Simulation summary

gaseous InMe3(OMe2)⁺, doublet, cation of: (dimethyl ether)trimethylindium by ωB97X-D3(BJ) -> largest C-In-O angle 100 degrees